Simulation summary

amorphous SiO₂ slab bearing 4.1 OH per square nanometer of surface, band of the antisymmetric C-H stretch of CH2 bonded to C and Si (mixed with the antisymmetric C-H stretch of CH2 bonded to two C; one mode per cell) at the reacting site after the step O-H* + O-Si(nPr)Cl2* → (O)2Si(nPr)Cl* + HCl (earlier: Si(nPr)Cl3 binds at O-H and loses Cl as HCl), computational cell 1.5 nm² in area by DFT (PBEsol) (remark: not checked against measurements; one small patch, and a learned potential made the glass; the product may have lower forms) -> IIR per cell (E ⊥ surface) 0.0 km/mol